We ran r2SCAN-D4/SMD//B3LYP-D4 on the oxidative attack of Br2 on the Si–Si bond of Si(SiH3)F2–SiH3 (a cluster representing silicon) in water (3 further explicit waters, etchant at 1 mol/L, one-step oxidation) (remark: this method missed its lab check) and found that its relative Gibbs energy of the pre-reactive complex (25 °C, separated reactants as zero) is 26.0 kJ/mol, its Gibbs energy of the transition state relative to the separated reactants (Si-O forms, Si-Br forms, Si-Si breaks, Br-Br breaks and H transfer, 25 °C) is 63.5 kJ/mol and its G(product complex) − G(separated reactants) at 25 °C is -325.1 kJ/mol.
When aqueous [Sb(C6H6O7)(OH)(H2O)] (square pyramidal, singlet, ligand bound by 1 alcohol O and 2 carboxyl O, protonated at carboxyl O ×2; ligand, in any protonation state: citrate) is calculated with ωB97M-V/SMD//B3LYP-D4 with 12 explicit outer waters, the total IAO charge on the outer water molecules is -0.07 e.
We ran rev-vdW-DF2 on r2SCAN+rVV10 geometries on Li single atom + 2 V_S (adjacent, both top layer) in free-standing 1H-MoS2 monolayer (remark: not checked against measurements) and found that its E_a for penetration of the sheet from above, from the landing site is 4.56 eV and its energy barrier for penetration through the sheet from below, measured from the landing site is 4.55 eV.
We ran TASK on r2SCAN geometries on P-substituted Si3Ge (P-4m2 host, 2.08% P occupancy of the Ge sites, 2.5×10²⁰ dopants per cm³) (ordered alloy, periodic array of neutral dopants, at the undoped r2SCAN lattice, no spin-orbit coupling) (remark: not checked against measurements; the sampled k-points may miss some valleys) and found that its electron Fermi energy referenced to the conduction band edge is 0.294 eV.
When the gas-phase reaction Ge(OtBu)2 → Ge(OH)(OtBu) + Me2C=CH2 is calculated with transition-state theory on ωB97M(2)//PBE0-D3(BJ) (remark: not checked against measurements), the log10[k∞(200 °C)/s⁻¹] is -12.3, the log10[k∞(300 °C)/s⁻¹] is -7.7 and the log10[k∞(400 °C)/s⁻¹] is -4.5.
When a top Pb atom (originally bonded to 7 F) on β-PbF2(111) slab (1.35 nm² cell) is calculated with r2SCAN+rVV10, the q_Bader(Pb) is 1.61 e and the shortest surface bond of the Pb atom is 2.46 Å.
We ran r2SCAN+rVV10 on a free-standing (0001) film of 2 cation layers cut from wurtzite (P63mc) AlN (2×2 cell, with 3 × (F⁻ added on the positive face and H⁺ added on the negative face) per 33 Å² cell) (remark: not checked against measurements) and found that its cation interlayer relaxation Δd_1,2 vs. bulk (counted from the P+ surface) is 0.1 %.
When a surface Hf atom (bonded to 6 O, and to O of the adsorbate; 1.1 Å below the adsorbate-free surface's top heavy atom) beside intact adsorbed MeOH on clean monoclinic HfO2(001) slab (coverage 0.95 per nm²) is calculated with r2SCAN on r2SCAN+rVV10 geometries (remark: the surface is metastable, as it has a lower form; at best metastable, as a reacted form is lower), the Bader effective charge of hafnium in the ground state is 2.60 e and the QTAIM charge of Hf in the presence of the core hole, including the hole's charge is 2.74 e.
When a Zn atom (bonded to 4 O; 3.76 Å from the defect) at interstitial H (charge +1; as a hydroxyl; nearest metals Ga at 2.5 Å, In at 2.6 Å, Zn at 2.7 Å, Ga at 2.9 Å and Ga at 3.3 Å) in amorphous multicomponent oxide with In, Ga and Zn cations in a mole ratio of 1:3:2 is calculated with LAK on r2SCAN geometries (remark: such values missed their lab check; a learned potential made the glass; the sign means little, as η is near 1), the C_Q(⁶⁷Zn) is 11.4 MHz.
We ran r2SCAN on r2SCAN+rVV10 geometries on a Wulff-shaped particle of θ (C2/m) Al2O3 (bare, from bulk and surface energies alone) (remark: the same calculation in r2SCAN+rVV10 missed its lab check) and found that its equivalent sphere diameter below which it is more stable than the α (corundum, R-3c) phase (at that phase's density) is 5.8 nm.
When NCO elimination from gaseous AlCl(NCO)⁺ yielding AlCl⁺ is calculated with ωB97M-V//ωB97X-D3(BJ) (remark: not checked against measurements), the ΔE_diss(0 K) is 4.65 eV.
We ran B3LYP-D4/C-PCM with 12 explicit outer waters on [SbF2(OH)2]⁻(aq) (seesaw, singlet) and found that its mean distance from antimony to the coordinated fluorine atoms is 2.160 Å, its average antimony–hydroxide bond distance is 2.024 Å, its no. of H-bonds donated to outer H₂O is 2 and its number of hydrogen bonds accepted from outer-sphere water molecules is 6.